Computed values

* Bi2O4Sr (space group C2/m), biaxial ε∥ = -1.5%, (100) plane: rVV10 (remark: without LO-TO splitting) highest zone-center phonon 622 cm⁻¹
* CaIr2Zr (space group P4/mmm): optB88-vdW formation energy -0.70 eV per atom
* AcH6Rh (space group R-3m), biaxial ε∥ = -3%, (0001) plane: PET-OMat-S+D3(BJ) (machine-learned potential) mean in-plane stress, positive in tension -4.925 GPa
* CuHfIn (space group P63mc): HSE06 hybrid DFT lowest optical phonon at the zone centre (negative if imaginary) 100.3 cm⁻¹
* Mg4Hg2Se2TeS3 (space group C2): HSE06 hybrid DFT calculated band gap 2.17 eV
* CuGaHg2STe3 (space group Cm): DFT (PBEsol) lowest optical phonon at the zone centre (negative if imaginary) 34.13 cm⁻¹
* FeIr3 (space group P4/mmm), biaxial ε∥ = +2.4%, (110) plane: r2SCAN meta-GGA calculated band gap 0.00 eV
* Al3Ni (space group C2/m), +2% [100] uniaxial strain, lateral dimensions fixed: DFT (PBEsol) density of states within about 0.2 eV of the Fermi level 0.480 states/eV per atom, mean Fermi velocity 6.693 10⁵ m/s, energy relative to the unstrained cell 2.134 meV/atom, uniaxial stress, positive in tension 2.466 GPa
* BiNi6V (space group P4/mmm), biaxial ε∥ = -2%, (001) plane: r2SCAN meta-GGA strain normal to the (001) plane 2.435 %
* A15 V3Ir (space group Pm-3n), +3.6% biaxial strain in the (111) plane, other dimensions held: r2SCAN meta-GGA (remark: without LO-TO splitting) highest zone-center phonon 304 cm⁻¹
* GaNbPt (space group F-43m): DFT-LDA formation energy -0.62 eV per atom
* NbZn (space group P21/m): HSE06 hybrid DFT (remark: doubtful: it includes the strain energy of another functional's geometry) formation energy -0.05 eV per atom